O vacancy near the SiO2 interface on the polar faces of 4H-SiC (model 3), 3.8 Å into the a-SiO2 from interface 1, (0001) Si face of 4H-SiC in contact with SiO2, bonded to 2 Si
functional: DFT (r2SCAN)
remark: one site in one model; shallow levels aren't counted; includes a wider rearrangement of the stack; its rebonding leaves an atom further out short of a bond
equilibrium defect charge at EF − EV = 0, referenced to the 4H-SiC valence band: 2 e
stable charge state at the CBM of 4H-SiC: 0.00 e